{"compound": "*BH3 → *BH2 + *H on Mo(110) predosed with fluorine to 10.7 atoms nm⁻²", "system": "1.12 nm² cell", "method": "optB88-vdW//rev-vdW-DF2", "remark": "the same calculation in rev-vdW-DF2 missed its lab check on clean surfaces' barriers; the layer rearranges into a higher form than its reference, and a lower one may exist; the layer has a lower arrangement that the search missed", "barrier height from the adsorbed reactant to the transition state [eV]": 0.18, "ETS − E(separately adsorbed products) [eV]": 0.45}
{"compound": "reaction Ru(dmbd)(CO)* → Ru(dmbd)* + CO* on Ru(0001)", "system": "dmbd: 2,3-dimethylbutadiene", "method": "r2SCAN+rVV10//rev-vdW-DF2", "remark": "the same calculation in rev-vdW-DF2 missed its lab check", "barrier height from the adsorbed reactant to the transition state [eV]": 0.36}
{"compound": "surface decomposition of AlCl3F* to AlCl3* + F* on the Al termination of RuAl(100)", "method": "RPBE//rev-vdW-DF2", "barrier height from the adsorbed reactant to the transition state [eV]": 0.56}
{"compound": "surface reaction Si2H6(ad) → SiH3SiH2(ad) + H(ad) on the Si termination of C54-TiSi2(111) in the presence of 10.3 preadsorbed Cl atoms per nm²", "system": "1.36 nm² cell", "method": "optB88-vdW//rev-vdW-DF2", "remark": "the same calculation in rev-vdW-DF2 missed its lab check on clean surfaces' barriers; the surface itself rearranges; the layer rearranges into a lower form than its reference; an adsorbed state may be short-lived; it may split as it lands; the layer has a lower arrangement that the search missed; the barrier may be too high, as the path starts above the reactants' lowest state; counts from the reactant's rearranged layer; the top may be too high, as its layer is in a higher form than the reactant's; may include a further rebuilding of the surface", "barrier height from the adsorbed reactant to the transition state [eV]": 1.65}